First-principles data

K4CuNiS4 [P-1] by r²SCAN → net magnetic moment μ 0.0 Bohr magnetons per atom